Calculations on the reactant complex of the gas-phase insertion MoH2(EtCp)2 + SiH2 → MoH(EtCp)2(SiH3) (multiplicity: singlet) with ωB97X-D3(BJ) yield an interatomic distance R(Mo-H) for the bond cleaved during the reaction of 1.73 Å, a MBO of the Mo–H bond that breaks in the reaction of 0.58, a d(Mo–Si) for the bond formed by the reaction of 2.92 Å, a MBO of the Mo–Si bond that forms in the reaction of 0.48, a d(Si–H) for the bond formed by the reaction of 1.82 Å and a MBO of the Si–H bond that forms in the reaction of 0.34.